Calculations on the initial uptake of (cyclopentadienyl)tris(dimethylamido)hafnium after the inhibitor diethyl sulfide (100 Pa; a full layer wherever it stays) on clean Cu(111) vs. amorphous HfO2 with 6.7 OH/nm² (precursor gas at 10 Pa) with transition-state theory on rev-vdW-DF2//r2SCAN+rVV10 (no better than guessing on published processes) (remark: this method missed its lab check on sticking probabilities; first steps on ideal surfaces, not a film's selectivity; one patch of a glass that a learned potential made; this approach missed its lab check on selectivity; uptake on Cu(111) is rough) yield a log10 of the uptake rate ratio of Cu(111) to HfO2 at 150 °C of -1.6, a log10 of the uptake rate ratio of Cu(111) to HfO2 at 250 °C of -2.5 and a log10 of the uptake rate ratio of Cu(111) to HfO2 at 350 °C of -2.8.